Computed values

At the r2SCAN level, PdAl2 (space group Pnma) shows a Drude plasma frequency of 3.95 eV, a root-mean-square Fermi velocity of 6.04 ×10⁵ m/s, a λ × ρ_0 of 23.2 ×10⁻¹⁶ Ω m², a minimum unscreened plasma frequency of 3.73 eV, an ω_p,max of 4.07 eV and a figure of merit ρλ along the optimal transport axis of 19.6 ×10⁻¹⁶ Ω m².

According to r2SCAN+rVV10, V2CTe2 (space group P-3m1) has a Drude plasma frequency of 2.28 eV, a root-mean-square Fermi velocity of 3.33 ×10⁵ m/s, a λ × ρ_0 of 34.0 ×10⁻¹⁶ Ω m², a minimum unscreened plasma frequency of 0.81 eV, an ω_p,max of 2.74 eV and a figure of merit ρλ along the optimal transport axis of 23.9 ×10⁻¹⁶ Ω m².